DFT results

Formula & System & Functional & Remark & Result \\
\hline
MnP-type RuP & - & optB88-vdW//rev-vdW-DF2 & not checked against measurements; has imaginary modes & enthalpy of formation at 298 K from solid Ru and black phosphorus (harmonic approximation) -0.499 eV/atom \\
butanal adsorbed on Si(100)-(2×1), with one OH and one H on each dimer, and every OH on the same side of the row & coverage 0.85 per nm², intact & r2SCAN+rVV10 & not checked against measurements; at best metastable, as a reacted form is lower in r2SCAN+rVV10 & adsorbate binding energy E$_b$ (more negative = stronger binding) -0.67 eV \\
gaseous NbH2⁻ & quintet, anion of: niobium dihydride & PBE0-D3(BJ)//ωB97X-D3(BJ) & the triplet is spin-contaminated, so the true gap may differ much & triplet–quintet electronic energy gap, E(triplet) − E(quintet) 0.46 eV \\
non-polar orthorhombic (Pbcn) ZrO2 with In on 6.25% of the cation sites and Ta on 6.25% of the cation sites & stress-free, one quasi-random Zr28In2Ta2O64 cell & HSE06 on r2SCAN+rVV10 geometries & not checked against measurements & energy difference from the polar Pca2_1 phase, E − E(Pca2_1) 22.1 meV per formula unit \\
wurtzite CdS & Si interstitial ($\mathrm{Si_{i}}$), with the pure elements as reservoirs & rev-vdW-DF2 with HSE06 band edges & a lower state may be missing; not checked against measurements & formation energy with the Fermi level at midgap 1.96 eV; favoured charge state with the Fermi energy at the middle of the band gap 2 e \\
5-layer stack of WS2 in AbA CaC AbA BcB CaC stacking & sites lettered from the bottom, anions in capitals & HSE06 on r2SCAN+rVV10 geometries & not checked against measurements & avg. ESP at layer 2 atoms minus avg. ESP at layer 1 atoms (bottom-up numbering) 54.2 mV; avg. ESP at layer 3 atoms minus avg. ESP at layer 2 atoms (bottom-up numbering) -48.9 mV; avg. ESP at layer 4 atoms minus avg. ESP at layer 3 atoms (bottom-up numbering) -49.7 mV; avg. ESP at layer 5 atoms minus avg. ESP at layer 4 atoms (bottom-up numbering) -54.6 mV \\
non-crystalline In–Ga–Zn oxide with [In]:[Ga]:[Zn] = 3:1:2 & O atom (neighbours Zn at 1.89 Å (which has 4 O), Zn at 1.99 Å (5 O), In at 2.15 Å (5 O), In at 2.39 Å (4 O); 3.57 Å from the defect) at an O vacancy (charge 0; the missing O was bonded to 2 In and 1 Ga; nearest metals In at 1.7 Å, In at 1.9 Å, Ga at 2.3 Å, In at 3.3 Å and In at 3.7 Å) & LAK with a full core hole on r2SCAN geometries & such values missed their lab check; a learned potential made the glass; it may ionize in a larger cell & O K-edge XAS onset shift vs. the same atom in the defect-free structure -0.05 eV; O K-edge XAS spectral centroid relative to that of the same atom in the absence of the defect 0.05 eV \\
the gas-phase dissociative electron attachment e⁻ + ZnMe(SMe) → Zn(SMe)⁻ + CH3 & - & PBE0-D3(BJ)//ωB97X-D3(BJ) & not checked against measurements & thermochemical threshold E$_{th}$(0 K) 1.41 eV \\